Simulation summary

Formula	Case	Functional	Remark	Segregation energy from a substitutional site in bulk Cu (negative if bound) [eV]
S at the fcc Cu Σ7(111) twist grain boundary	replacing Cu at the most open boundary site, coverage of one solute atom per 1.16 nm²	DFT (r2SCAN)	this method missed its lab check	-0.52